Within r2SCAN+rVV10, the bilayer with PtSe2 below and PtSSe above, AbC BaC stacking, PtSSe layered S-Pt-Se from the bottom (site order bottom to top, uppercase = anion, coherently strained layers) (remark: not checked against measurements) is found to have a stacking energy ΔE_stack relative to the AbC AcB registry of -10.53 meV per unit cell, an interlayer spacing d (between the facing atomic planes) of 2.868 Å, a potential step (top vacuum minus bottom vacuum) of 428.4 mV, an interlayer shear mode of rigid layers of 18.5 cm⁻¹, an interlayer breathing mode of rigid layers of 27.1 cm⁻¹ and an interlayer electron transfer (bottom to top) of 10.00 ×10¹² cm⁻². Within optB86b-vdW, a bilayer of BiTeBr (Br-Bi-Te from the bottom) on BiTeBr (Te-Bi-Br from the bottom) midway between AbC AcB and AbC BaC stacking (stacking listed bottom to top, anions in uppercase) (remark: not checked against measurements; sensitive to the choice of valence shells) is found to have a stacking energy ΔE_stack relative to the AbC AcB registry of 19.46 meV per unit cell and an interlayer spacing d (between the facing atomic planes) of 3.105 Å. Within LDA, the bilayer with ZrS2 below and ZrSSe above, AbC BaC stacking, ZrSSe layered Se-Zr-S from the bottom (site order bottom to top, uppercase = anion, coherently strained layers) (remark: not checked against measurements) is found to have a stacking energy ΔE_stack relative to the AbC AcB registry of 4.35 meV per unit cell, an interlayer spacing d (between the facing atomic planes) of 2.892 Å, a potential step (top vacuum minus bottom vacuum) of -48.0 mV, an interlayer shear mode of rigid layers of 15.6 cm⁻¹ and an interlayer breathing mode of rigid layers of 39.2 cm⁻¹. a bilayer of SnSSe (Se-Sn-S from the bottom) on SnSSe (S-Sn-Se from the bottom) midway between AbC AcB and AbC BaC stacking (stacking listed bottom to top, anions in uppercase) was studied in rev-vdW-DF2 (remark: not checked against measurements; sensitive to the choice of valence shells), where its stacking energy ΔE_stack relative to the AbC AcB registry equals 21.42 meV per unit cell and its interlayer spacing d (between the facing atomic planes) equals 3.148 Å. Within HSE06-D3(BJ) on r2SCAN+rVV10 geometries, SnSSe(Se-Sn-S)/PtSe2, halfway between AbC AcB and AbC BaC, SnSSe on top and its atoms listed from the bottom (site order bottom to top, uppercase = anion, coherently strained layers) (remark: not checked against measurements; sensitive to the layer spacing, which this method didn't relax) is found to have a stacking energy ΔE_stack relative to the AbC AcB registry of 26.68 meV per unit cell. Within optB86b-vdW, an antiparallel bilayer of CdI2-type ZnCl2 on PtS2 in AbC CbA stacking (sites lettered from the bottom, anions in capitals, strained to a common lattice) (remark: not checked against measurements) is found to have a stacking energy ΔE_stack relative to the AbC AcB registry of 60.16 meV per unit cell, an interlayer spacing d (between the facing atomic planes) of 3.626 Å and a potential step (top vacuum minus bottom vacuum) of 84.7 mV. an antiparallel bilayer of CdI2-type ZnCl2 on HfS2 midway between AbC AcB and AbC BaC stacking (site order bottom to top, uppercase = anion, coherently strained layers) was studied in optB86b-vdW (remark: not checked against measurements), where its stacking energy ΔE_stack relative to the AbC AcB registry equals 14.95 meV per unit cell, its interlayer spacing d (between the facing atomic planes) equals 3.147 Å and its potential step (top vacuum minus bottom vacuum) equals 76.7 mV. Within LDA, a bilayer of BiTeCl (Te-Bi-Cl from the bottom) in AbC CbA stacking (sites lettered from the bottom, anions in capitals) (remark: not checked against measurements) is found to have a stacking energy ΔE_stack relative to the AbC AcB registry of 72.55 meV per unit cell, an interlayer spacing d (between the facing atomic planes) of 3.689 Å and a potential step (top vacuum minus bottom vacuum) of -1744.7 mV.